{"compound": "4H-SiC", "space_group": "P63mc", "system": "interstitial C next to interstitial C, net spin 1 μB at charge +1 and 0 μB at charge 0", "method": "DD-r²SCAN", "remark": "such values missed their lab check", "Eem for electron capture at q = +1 (vertical, if radiative) [eV]": 2.08, "E_opt (vertical), electron photoionization to the conduction band from charge 0 [eV]": 3.05, "vertical transition energy for radiative hole capture, initial charge state 0 [eV]": 0.45, "Franck-Condon photoionization energy for hole release from charge +1 [eV]": 1.42}
{"compound": "elemental silicon-I", "system": "substitutional Sn next to substitutional Te, spin magnetic moments of 1 and 0 μB in charge states +1 and 0, respectively", "method": "HISS", "remark": "depends on the cell's size; such values missed their lab check", "Eem for electron capture at q = +1 (vertical, if radiative) [eV]": 0.09, "E_opt (vertical), electron photoionization to the conduction band from charge 0 [eV]": 0.12, "vertical transition energy for radiative hole capture, initial charge state 0 [eV]": 1.30, "Franck-Condon photoionization energy for hole release from charge +1 [eV]": 1.33}
{"compound": "wurtzite gallium mononitride", "space_group": "No. 186", "system": "substitutional As on the N site next to a N self-interstitial, overall spin moment 0 μB when the defect charge is +1, 1 μB when it is 0, metastable arrangement when it is +1", "method": "DD-r²SCAN", "remark": "the pair isn't bound at some charges; such values missed their lab check", "Eem for electron capture at q = +1 (vertical, if radiative) [eV]": 1.58, "E_opt (vertical), electron photoionization to the conduction band from charge 0 [eV]": 2.54, "vertical transition energy for radiative hole capture, initial charge state 0 [eV]": 1.15, "Franck-Condon photoionization energy for hole release from charge +1 [eV]": 2.11}
{"compound": "ordered Hf0.5Zr0.5O2", "space_group": "No. 7", "system": "substitutional Ga on the Hf site next to the O vacancy, on the O sublattice with 2 Hf and 1 Zr neighbours, average bond length 2.11 Å, total magnetization 0 μB for q = -1 and 1 μB for q = -2", "method": "HSE06", "remark": "the host also self-traps holes; such energies were too low in their lab check", "vertical transition energy for radiative hole capture, initial charge state -2 [eV]": 4.22}
{"compound": "β-trisilicon tetranitride", "system": "substitutional P on the Si site next to an O interstitial, overall spin moment 0 μB when the defect charge is +1, 1 μB when it is 0, metastable arrangement when it is 0", "method": "r²SCAN", "remark": "the pair isn't bound at some charges; such energies were too low in their lab check", "Eem for electron capture at q = +1 (vertical, if radiative) [eV]": 0.34, "E_opt (vertical), electron photoionization to the conduction band from charge 0 [eV]": 3.46, "vertical transition energy for radiative hole capture, initial charge state 0 [eV]": 1.53, "Franck-Condon photoionization energy for hole release from charge +1 [eV]": 4.65}
{"compound": "rutile titanium(IV) oxide", "space_group": "No. 136", "system": "substitutional Cr on the Ti site, spin magnetic moments of 2 and 3 μB in charge states 0 and -1, respectively", "method": "HISS", "remark": "depends on the cell's size; the host also self-traps holes; such values missed their lab check", "vertical transition energy for radiative hole capture, initial charge state -1 [eV]": 0.07, "Franck-Condon photoionization energy for hole release from charge 0 [eV]": 2.36}
{"compound": "sinoite (disilicon dinitride oxide)", "system": "substitutional Ni on the Si site, spin magnetic moments of 4 and 3 μB in charge states 0 and -1, respectively", "method": "r²SCAN", "remark": "the spin is unsure; such energies were too low in their lab check", "Eem for electron capture at q = 0 (vertical, if radiative) [eV]": 4.22, "E_opt (vertical), electron photoionization to the conduction band from charge -1 [eV]": 5.33, "vertical transition energy for radiative hole capture, initial charge state -1 [eV]": 0.30, "Franck-Condon photoionization energy for hole release from charge 0 [eV]": 1.41}
{"compound": "cubic indium monophosphide", "space_group": "No. 216", "system": "substitutional Nb on the In site, spin magnetic moments of 0 and 1 μB in charge states +2 and +1, respectively", "method": "HSE06", "remark": "such energies were too low in their lab check", "Eem for electron capture at q = +2 (vertical, if radiative) [eV]": 0.93, "E_opt (vertical), electron photoionization to the conduction band from charge +1 [eV]": 1.26, "vertical transition energy for radiative hole capture, initial charge state +1 [eV]": 0.08, "Franck-Condon photoionization energy for hole release from charge +2 [eV]": 0.42}
{"compound": "hexagonal La2O3", "space_group": "P-3m1", "system": "N on O's site, net spin 0 μB at charge +7 and 1 μB at charge +6, in a metastable form at charge +6", "method": "HISS", "remark": "it has rearranged away from the named sites; one charge is never the lowest (negative U); an unsure charge correction; such values missed their lab check", "Eem for electron capture at q = +7 (vertical, if radiative) [eV]": 0.39, "E_opt (vertical), electron photoionization to the conduction band from charge +6 [eV]": 2.87}
{"compound": "bixbyite indium sesquioxide", "system": "substitutional Rh on the In site, at the In site with 6 O neighbors (average distance 2.18 Å), spin moment 1 μB in the +1 charge state and 0 μB in the 0 charge state", "method": "r²SCAN", "remark": "the host also self-traps holes; such energies were too low in their lab check", "vertical transition energy for radiative hole capture, initial charge state 0 [eV]": 0.41, "Franck-Condon photoionization energy for hole release from charge +1 [eV]": 1.56}
{"compound": "monoclinic zirconium oxide", "system": "substitutional Tc on the Zr site, spin magnetic moments of 1 and 2 μB in charge states +2 and +1, respectively", "method": "HISS", "remark": "such values missed their lab check", "Eem for electron capture at q = +2 (vertical, if radiative) [eV]": 3.67, "E_opt (vertical), electron photoionization to the conduction band from charge +1 [eV]": 5.86}
{"compound": "h-BN", "space_group": "P63/mmc", "system": "vacancy of N, net spin 0 μB at charge +1 and 1 μB at charge 0", "method": "DD-r²SCAN", "remark": "such values missed their lab check", "Eem for electron capture at q = +1 (vertical, if radiative) [eV]": 2.09, "E_opt (vertical), electron photoionization to the conduction band from charge 0 [eV]": 3.86, "vertical transition energy for radiative hole capture, initial charge state 0 [eV]": 2.88, "Franck-Condon photoionization energy for hole release from charge +1 [eV]": 4.64}
{"compound": "cubic diamond (carbon)", "system": "Al-vacancy complex, spin magnetic moments of 1 and 2 μB in charge states 0 and -1, respectively", "method": "DD-r²SCAN", "remark": "such values missed their lab check", "Eem for electron capture at q = 0 (vertical, if radiative) [eV]": 3.96, "E_opt (vertical), electron photoionization to the conduction band from charge -1 [eV]": 4.37, "vertical transition energy for radiative hole capture, initial charge state -1 [eV]": 1.22, "Franck-Condon photoionization energy for hole release from charge 0 [eV]": 1.62}
{"compound": "baddeleyite-type hafnium dioxide", "system": "substitutional N on the O site next to substitutional N on the O site, at O sites with 3 Hf neighbors (average 2.08 Å) and 3 Hf neighbors (average 2.08 Å), spin moment 1 μB in the +3 charge state and 2 μB in the +2 charge state, with the +2 charge state in a metastable structure", "method": "HSE06", "remark": "it has rearranged away from the named sites; the host also self-traps holes; such energies were too low in their lab check", "vertical transition energy for radiative hole capture, initial charge state +2 [eV]": 0.85, "Franck-Condon photoionization energy for hole release from charge +3 [eV]": 3.76}
{"compound": "MgO", "space_group": "Fm-3m", "system": "Li on Mg's site, net spin 1 μB at charge 0 and 0 μB at charge -1", "method": "HSE06", "remark": "such energies were too low in their lab check", "Eem for electron capture at q = 0 (vertical, if radiative) [eV]": 4.99, "Franck-Condon photoionization energy for hole release from charge 0 [eV]": 1.55}
{"compound": "β-gallia", "space_group": "No. 12", "system": "substitutional Se on the O site, at the O site with 3 Ga neighbors (average distance 1.91 Å), spin moment 1 μB in the +3 charge state and 0 μB in the +2 charge state", "method": "r²SCAN", "remark": "one charge is never the lowest (negative U); such energies were too low in their lab check", "Eem for electron capture at q = +3 (vertical, if radiative) [eV]": 1.87}
{"compound": "zircon-type ZrSiO4", "system": "substitutional N on the O site, overall spin moment 2 μB when the defect charge is +3, 1 μB when it is +2, metastable arrangement when it is +2", "method": "HSE06", "remark": "one charge is never the lowest (negative U); the same atoms are lower as another defect; such energies were too low in their lab check", "Eem for electron capture at q = +3 (vertical, if radiative) [eV]": 2.88, "E_opt (vertical), electron photoionization to the conduction band from charge +2 [eV]": 6.35, "vertical transition energy for radiative hole capture, initial charge state +2 [eV]": 0.10, "Franck-Condon photoionization energy for hole release from charge +3 [eV]": 3.58}
{"compound": "zinc-blende GaP", "space_group": "F-43m", "system": "interstitial H, net spin 1 μB at charge 0 and 0 μB at charge -1, in a metastable form at charge -1", "method": "HSE06", "remark": "one charge is never the lowest (negative U); such energies were too low in their lab check", "Eem for electron capture at q = 0 (vertical, if radiative) [eV]": 0.37, "E_opt (vertical), electron photoionization to the conduction band from charge -1 [eV]": 0.91, "vertical transition energy for radiative hole capture, initial charge state -1 [eV]": 1.35, "Franck-Condon photoionization energy for hole release from charge 0 [eV]": 1.88}
{"compound": "monoclinic InGaZnO4 (indium gallium zinc oxide)", "space_group": "No. 10", "system": "substitutional Li on the Zn site next to substitutional Sn on the In site, cations ordered, In site, first shell of 6 O with mean distance 2.19 Å, m_tot = 1 μB at q = +1 and 0 μB at q = 0, metastable (not lowest-energy) state at q = +1", "method": "DD-r²SCAN", "remark": "the pair isn't bound at some charges; such values missed their lab check", "Eem for electron capture at q = +1 (vertical, if radiative) [eV]": 1.89, "Franck-Condon photoionization energy for hole release from charge +1 [eV]": 2.19}
{"compound": "cubic Y2O3", "space_group": "Ia-3", "system": "Ni on Y's site, on the Y site with 6 O neighbours at a mean 2.28 Å, net spin 0 μB at charge +1 and 1 μB at charge 0", "method": "HSE06", "remark": "a lower electronic state was found; such energies were too low in their lab check", "Eem for electron capture at q = +1 (vertical, if radiative) [eV]": 3.21}
{"compound": "zinc-blende gallium monoarsenide", "space_group": "No. 216", "system": "As vacancy next to a H interstitial, spin magnetic moments of 1 and 0 μB in charge states +1 and 0, respectively", "method": "HSE06", "remark": "one charge is never the lowest (negative U); such energies were too low in their lab check", "Eem for electron capture at q = +1 (vertical, if radiative) [eV]": 0.26, "Franck-Condon photoionization energy for hole release from charge +1 [eV]": 1.09}
{"compound": "alpha-aluminium oxide", "space_group": "No. 167", "system": "substitutional C on the O site, spin magnetic moments of 0 and 1 μB in charge states +2 and +1, respectively", "method": "r²SCAN", "remark": "it has rearranged away from the named sites; a lower electronic state was found; one charge is never the lowest (negative U); such energies were too low in their lab check", "Eem for electron capture at q = +2 (vertical, if radiative) [eV]": 1.00, "Franck-Condon photoionization energy for hole release from charge +2 [eV]": 6.15}
{"compound": "alpha-quartz GeO2", "space_group": "P3121", "system": "S on O's site, net spin 0 μB at charge +2 and 1 μB at charge +1, in a metastable form at charge +2", "method": "r²SCAN", "remark": "the same atoms are lower as another defect; such energies were too low in their lab check", "Eem for electron capture at q = +2 (vertical, if radiative) [eV]": 1.08, "Franck-Condon photoionization energy for hole release from charge +2 [eV]": 3.14}
{"compound": "HfSiO4", "space_group": "I41/amd", "system": "vanadium (V, which isn't a vacancy) on Hf's site, net spin 2 μB at charge -1 and 3 μB at charge -2", "method": "HSE06", "remark": "such energies were too low in their lab check", "Eem for electron capture at q = -1 (vertical, if radiative) [eV]": 0.75, "E_opt (vertical), electron photoionization to the conduction band from charge -2 [eV]": 3.25, "vertical transition energy for radiative hole capture, initial charge state -2 [eV]": 3.99, "Franck-Condon photoionization energy for hole release from charge -1 [eV]": 6.49}